First-principles data

compound	symmetry	method	mean distance from the Mg site to its 4 nearest neighbours [Å]
Mg2Zn3O5	Cm	HSE06	1.967
MgHgZn3S3Te2	Cm	HSE06	2.617